Relaxed structures from a DFT study of the step SiMe3(NMe2) → SiMe3* + NMe2* on bare monoclinic ZrO2(-111)

They can include metastable forms, forms that only their symmetry keeps from distorting, and reference structures, such as a clean host or a free molecule. Many lattices were held, and may come from another functional. Learned potentials proposed many of the starting structures, and made any amorphous part.

A slab (5 C, 15 H, 1 N, 72 O, 1 Si and 36 Zr atoms), relaxed in r2SCAN+rVV10 with the first 36 atoms held:
130
Lattice="11.9703 0 0 -4.9808 11.1149 0 0 0 23" pbc="T T F"
O 8.003 3.232 4.75
O 2.352 6.937 4.75
O -3.298 10.642 4.75
O 10.682 0.442 5.196
O 5.032 4.147 5.196
O -0.619 7.852 5.196
O 4.436 0.532 5.287
O -1.214 4.237 5.287
O 5.106 7.942 5.287
Zr 9.528 2.347 5.649
Zr 3.877 6.052 5.649
Zr -1.773 9.757 5.649
O 8.232 0.659 5.676
O 2.582 4.364 5.676
O -3.069 8.069 5.676
O 1.8 2.027 5.892
Zr 3.832 2.599 5.905
O 8.12 5.732 5.892
Zr -1.819 6.304 5.905
O 2.47 9.437 5.892
Zr 4.501 10.009 5.905
Zr 6.307 0.128 6.181
Zr 0.589 0.353 6.178
Zr 0.657 3.833 6.181
Zr 6.909 4.058 6.178
Zr 6.976 7.538 6.181
Zr 1.258 7.762 6.178
O 5.876 2.143 6.698
O 0.226 5.848 6.698
O 6.546 9.553 6.698
O -0.562 2.257 6.899
O 5.758 5.962 6.899
O 0.108 9.667 6.899
O 8.593 3.098 7.248
O 2.943 6.803 7.248
O -2.708 10.508 7.248
O 3.777 2.95 7.89
O -1.881 6.672 7.89
O 4.445 10.369 7.888
O 6.693 0.213 8.269
O 1.047 3.923 8.258
O 7.37 7.624 8.267
O 0.234 0.302 8.488
O 6.567 4.011 8.49
O 0.917 7.726 8.494
Zr 5.542 2.061 8.799
Zr -0.112 5.78 8.784
Zr 6.231 9.475 8.811
O -1.404 4.178 8.931
O 4.927 7.876 8.936
O 4.251 0.468 8.983
Zr -0.275 2.296 9.033
Zr 6.051 5.999 9.041
Zr 0.376 9.723 9.089
Zr 2.976 7.303 9.243
Zr 8.619 3.616 9.271
O -1.561 9.136 9.349
Zr -2.706 10.996 9.275
O 9.745 1.722 9.37
O 4.096 5.426 9.353
Zr 8.458 0.135 9.497
Zr 2.802 3.832 9.502
Zr -2.867 7.561 9.545
O 1.777 1.89 9.813
O 8.102 5.601 9.836
O 2.449 9.296 9.838
O 1.657 5.692 10.039
O 7.294 1.978 10.051
O -3.999 9.4 10.066
O 4.581 2.947 10.416
O -1.088 6.639 10.392
O 5.2 10.309 10.413
O -0.242 2.857 11.035
O 6.077 6.522 11.068
O 0.449 10.208 11.146
O 8.895 3.639 11.407
O 3.281 7.369 11.381
O -2.36 11.076 11.414
O 8.117 0.046 11.61
O 2.483 3.763 11.596
O -3.207 7.46 11.651
Zr 2.164 9.194 12.014
Zr 1.42 1.858 12.085
Zr 7.662 2.05 12.13
Zr 7.781 5.549 12.132
Zr 2.072 5.768 12.122
O 0.181 0.207 12.215
Zr -3.561 9.51 12.296
Zr 4.533 3.302 12.393
O 6.549 3.867 12.428
Zr -1.083 6.963 12.355
Zr 5.191 10.729 12.382
O 0.979 7.568 12.47
Zr -1.196 3.556 12.646
O 0.159 5.218 12.622
O 5.752 1.503 12.702
Zr 5.17 7.274 12.668
O -1.43 8.947 12.663
O 6.437 8.996 12.731
Zr -0.698 10.965 12.732
O 9.55 1.665 13.018
O 3.93 5.383 13.022
O 3.307 1.79 13.083
O -2.32 5.428 13.12
O 3.956 9.152 13.105
O 0.324 2.658 13.535
O 6.68 6.38 13.573
O 1.095 10.078 13.712
N -2.714 10.388 14.227
H -3.429 8.309 14.302
H 1.76 1.274 14.728
C -2.839 9.071 14.876
H 0.507 0.104 15.139
C 1.596 0.261 15.082
H -1.874 8.591 15.075
H 8.111 0.781 15.239
Si 1.455 10.04 15.328
H 2.382 7.746 15.357
H 3.919 10.317 15.375
H 0.64 7.712 15.655
C 3.062 10.908 15.708
H -3.398 9.151 15.813
H 4.924 0.834 15.855
C 1.563 8.258 15.874
H 1.99 0.214 16.107
H -0.876 10.409 16.137
C 0.081 10.927 16.23
H 3.158 11.057 16.789
H 1.753 8.175 16.949
H 0.313 11.005 17.297

A slab (5 C, 15 H, 1 N, 72 O, 1 Si and 36 Zr atoms), relaxed in rev-vdW-DF2 with the first 36 atoms held:
130
Lattice="11.9703 0 0 -4.9808 11.1149 0 0 0 23" pbc="T T F"
O 8.003 3.232 4.75
O 2.352 6.937 4.75
O -3.298 10.642 4.75
O 10.682 0.442 5.196
O 5.032 4.147 5.196
O -0.619 7.852 5.196
O 4.436 0.532 5.287
O -1.214 4.237 5.287
O 5.106 7.942 5.287
Zr 9.528 2.347 5.649
Zr 3.877 6.052 5.649
Zr -1.773 9.757 5.649
O 8.232 0.659 5.676
O 2.582 4.364 5.676
O -3.069 8.069 5.676
O 1.8 2.027 5.892
Zr 3.832 2.599 5.905
O 8.12 5.732 5.892
Zr -1.819 6.304 5.905
O 2.47 9.437 5.892
Zr 4.501 10.009 5.905
Zr 6.307 0.128 6.181
Zr 0.589 0.353 6.178
Zr 0.657 3.833 6.181
Zr 6.909 4.058 6.178
Zr 6.976 7.538 6.181
Zr 1.258 7.762 6.178
O 5.876 2.143 6.698
O 0.226 5.848 6.698
O 6.546 9.553 6.698
O -0.562 2.257 6.899
O 5.758 5.962 6.899
O 0.108 9.667 6.899
O 8.593 3.098 7.248
O 2.943 6.803 7.248
O -2.708 10.508 7.248
O 3.773 2.949 7.897
O -1.885 6.672 7.898
O 4.441 10.368 7.896
O 6.695 0.214 8.275
O 1.049 3.925 8.264
O 7.372 7.626 8.274
O 0.232 0.299 8.499
O 6.564 4.009 8.499
O 0.914 7.724 8.504
Zr 5.54 2.061 8.805
Zr -0.115 5.779 8.789
Zr 6.229 9.473 8.818
O -1.408 4.176 8.939
O 4.922 7.875 8.946
O 4.247 0.467 8.995
Zr -0.273 2.299 9.043
Zr 6.052 6.002 9.052
Zr 0.379 9.725 9.102
Zr 8.612 3.609 9.283
Zr 2.968 7.298 9.256
Zr -2.711 10.989 9.288
O 9.744 1.719 9.381
O 4.095 5.423 9.364
O -1.562 9.132 9.361
Zr 8.456 0.131 9.515
Zr 2.8 3.829 9.52
Zr -2.869 7.557 9.566
O 1.775 1.887 9.828
O 8.099 5.598 9.851
O 2.445 9.294 9.855
O 7.288 1.972 10.071
O 1.651 5.687 10.059
O -4.005 9.395 10.089
O 4.58 2.941 10.437
O -1.087 6.631 10.412
O 5.199 10.303 10.432
O -0.248 2.854 11.056
O 6.071 6.519 11.091
O 0.441 10.203 11.17
O 8.895 3.637 11.425
O 3.281 7.367 11.401
O -2.36 11.075 11.435
O 8.111 0.039 11.635
O 2.479 3.756 11.62
O -3.21 7.452 11.676
Zr 2.157 9.189 12.043
Zr 1.417 1.851 12.106
Zr 2.069 5.766 12.146
O 0.176 0.2 12.242
Zr 7.659 2.047 12.154
Zr 7.778 5.543 12.156
Zr -3.561 9.505 12.324
Zr 4.526 3.294 12.421
Zr -1.087 6.95 12.382
Zr 5.184 10.719 12.408
O 6.543 3.863 12.453
O 0.974 7.562 12.507
O 5.749 1.497 12.74
Zr -1.201 3.545 12.679
O 0.158 5.208 12.658
Zr 5.164 7.264 12.704
O -1.433 8.938 12.696
O 6.435 8.988 12.765
Zr -0.702 10.958 12.773
O 9.543 1.658 13.055
O 3.299 1.783 13.125
O 3.922 5.377 13.062
O 3.95 9.143 13.144
O -2.326 5.418 13.16
O 0.323 2.645 13.57
O 6.68 6.369 13.611
O 1.096 10.073 13.753
H -3.444 8.289 14.328
N -2.717 10.377 14.269
H 1.761 1.274 14.78
C -2.846 9.051 14.911
C 1.597 0.251 15.134
H -1.876 8.563 15.113
H 0.499 0.092 15.195
H 8.134 0.787 15.303
H 2.399 7.72 15.416
Si 1.467 10.033 15.385
H 3.949 10.31 15.431
H 0.641 7.692 15.714
C 3.085 10.904 15.768
H 4.945 0.847 15.93
C 1.574 8.239 15.933
H -3.412 9.129 15.855
H 1.997 0.198 16.165
H -0.878 10.414 16.197
C 0.09 10.927 16.297
H 3.177 11.045 16.86
H 1.762 8.162 17.018
H 0.327 10.991 17.373

A slab (5 C, 15 H, 1 N, 72 O, 1 Si and 36 Zr atoms), relaxed in PBEsol with the first 36 atoms held:
130
Lattice="11.9703 0 0 -4.9808 11.1149 0 0 0 23" pbc="T T F"
O 8.003 3.232 4.75
O 2.352 6.937 4.75
O -3.298 10.642 4.75
O 10.682 0.442 5.196
O 5.032 4.147 5.196
O -0.619 7.852 5.196
O 4.436 0.532 5.287
O -1.214 4.237 5.287
O 5.106 7.942 5.287
Zr 9.528 2.347 5.649
Zr 3.877 6.052 5.649
Zr -1.773 9.757 5.649
O 8.232 0.659 5.676
O 2.582 4.364 5.676
O -3.069 8.069 5.676
O 1.8 2.027 5.892
Zr 3.832 2.599 5.905
O 8.12 5.732 5.892
Zr -1.819 6.304 5.905
O 2.47 9.437 5.892
Zr 4.501 10.009 5.905
Zr 6.307 0.128 6.181
Zr 0.589 0.353 6.178
Zr 0.657 3.833 6.181
Zr 6.909 4.058 6.178
Zr 6.976 7.538 6.181
Zr 1.258 7.762 6.178
O 5.876 2.143 6.698
O 0.226 5.848 6.698
O 6.546 9.553 6.698
O -0.562 2.257 6.899
O 5.758 5.962 6.899
O 0.108 9.667 6.899
O 8.593 3.098 7.248
O 2.943 6.803 7.248
O -2.708 10.508 7.248
O 3.773 2.937 7.884
O -1.885 6.66 7.883
O 4.442 10.357 7.883
O 6.687 0.21 8.262
O 1.04 3.92 8.25
O 7.364 7.623 8.26
O 0.234 0.297 8.478
O 6.566 4.007 8.479
O 0.917 7.723 8.484
Zr 5.537 2.054 8.785
Zr -0.118 5.773 8.769
Zr 6.225 9.467 8.797
O -1.406 4.173 8.935
O 4.923 7.873 8.94
O 4.25 0.463 8.988
Zr -0.275 2.294 9.02
Zr 6.049 5.997 9.028
Zr 0.376 9.722 9.084
Zr 2.966 7.3 9.235
O 9.739 1.72 9.35
Zr 8.611 3.609 9.262
O 4.092 5.424 9.337
O -1.566 9.132 9.33
Zr -2.712 10.99 9.266
Zr 8.456 0.137 9.489
Zr 2.799 3.833 9.492
Zr -2.87 7.562 9.537
O 1.769 1.886 9.802
O 8.096 5.596 9.822
O 2.441 9.292 9.829
O 7.293 1.973 10.033
O 1.657 5.687 10.019
O -4.001 9.396 10.057
O 4.575 2.952 10.391
O -1.092 6.644 10.367
O 5.201 10.321 10.39
O -0.253 2.832 11.021
O 6.071 6.507 11.049
O 0.436 10.181 11.141
O 8.881 3.632 11.393
O 3.266 7.364 11.369
O -2.371 11.069 11.395
O 8.106 0.037 11.588
O 2.472 3.754 11.574
O -3.215 7.448 11.63
Zr 2.148 9.182 12.002
Zr 1.409 1.842 12.061
Zr 7.655 2.043 12.105
Zr 7.773 5.535 12.102
Zr 2.067 5.763 12.093
O 0.178 0.19 12.225
Zr -1.094 6.947 12.324
Zr -3.561 9.503 12.271
Zr 4.525 3.29 12.361
O 6.54 3.855 12.408
Zr 5.179 10.715 12.352
O 0.969 7.553 12.461
Zr -1.199 3.545 12.621
O 0.149 5.205 12.584
Zr 5.168 7.261 12.641
O -1.447 8.934 12.635
O 5.74 1.496 12.671
O 6.431 8.98 12.694
Zr -0.714 10.956 12.724
O 9.539 1.652 12.987
O 3.3 1.781 13.048
O 3.921 5.371 12.986
O -2.324 5.418 13.083
O 3.956 9.145 13.07
O 0.315 2.649 13.51
O 6.671 6.364 13.543
O 1.082 10.068 13.701
N -2.66 10.406 14.197
H -3.47 8.351 14.267
H 1.806 1.305 14.681
C -2.822 9.094 14.832
C 1.654 0.281 15.048
H -1.869 8.563 15.003
H 0.558 0.116 15.12
H 8.205 0.689 15.235
Si 1.442 10.028 15.334
H 2.259 7.675 15.395
H 3.921 10.165 15.371
H 0.51 7.74 15.74
C 3.097 10.815 15.71
H -3.361 9.188 15.792
H 5.053 0.923 15.912
C 1.473 8.249 15.917
H 2.062 0.248 16.08
H -0.896 10.547 16.06
C 0.104 10.98 16.23
H 3.2 10.957 16.801
H 1.687 8.194 16.999
H 0.294 10.972 17.318
